First-principles data

According to PBEsol, a (010) slab of titanium(IV) oxide (TiO₂) (Pnma) (3.8 Å thick layer) has a conduction band minimum below the vacuum level of 4.35 eV. In experiments on TiO2 (rutile, P42/mnm), the electron affinity is 3.9 eV (approximate).